Task: estimate the PBEsol ΔSCF on r2SCAN geometries result for the Oᵢ defect in diamond cubic silicon (charge 0, atom: Si with 1 O at 1.61 Å and 3 Si at 2.33 Å, 1.6 Å from the defect) (remark: such values missed their lab check; one k-point can split like atoms by about 0.3 eV; the frozen core may make Si's shifts 10 to 20% too large; r2SCAN's shift here is over 25% off that measured for like bonds).
Answer: ΔE_B(Si 2p) relative to the perfect crystal 0.50 eV

Task: estimate the HSE06 ΔSCF result for a Si atom (bonded to 4 O at 1.61 to 1.62 Å; 3.6 Å from the defect's centre; 3.3 Å into the amorphous SiO2 from the interface) at interstitial C (charge 0; 4.7 Å into the amorphous SiO2 from the interface) in a stack of SiO₂ on (112̄0) 4H-SiC (remark: atoms' shifts narrowly missed their lab check; one small model of the interface; the frozen core made Si's shifts 12% too large in test molecules).
Answer: Si 2p core-level shift relative to the same atom in the defect-free structure 0.07 eV